Calculated properties

Q: What does r²SCAN give for Si2Te (Cmcm, No. 63) (remark: doubtful: it includes the strain energy of another functional's geometry)?
A: The E_f is -0.01 eV atom⁻¹.

Q: What does PBEsol give for InLa2O2 (I4/mmm, No. 139) (+1.6% biaxial (001) strain at constant perpendicular cell length) (remark: doubtful: the average over energy may be far from the value at the Fermi level itself, and can even change the other way)?
A: The DOS within ~0.2 eV of EF is 0.982 states/eV per atom.

Task: estimate the HSE06+D3(BJ) result for C8H6N2O2Se4 (P-1, No. 2) (+0.8% biaxial strain parallel to (100)).
Answer: calculated direct gap Eg,dir 1.379 eV and harmonic mean of the directional hole effective masses 0.537 m0

Q: What does r2SCAN+D3(BJ) give for MoIn6O12 (R-3, No. 148)?
A: The E_f is -1.91 eV atom⁻¹.

Task: estimate the r2SCAN+D3(BJ) result for BiAu (Pmma, No. 51).
Answer: V/N 24.4 Å³/atom

Task: estimate the PBEsol result for Rb3VSeTe3 (R3m) (on the lattice of Rb3NbSeTe3).
Answer: average electron effective mass 1.10 m0

Q: What does PET-OMAD-S (machine-learned potential) give for Zr2IrRu3 (R-3m) (+0.75% biaxial strain in the (0001) plane)?
A: The V/N is 16.3 Å³/atom.

Q: What does r²SCAN give for V2TaHfO6 (R3, No. 146) (remark: not the ground state)?
A: The V/N is 11.4 Å³/atom.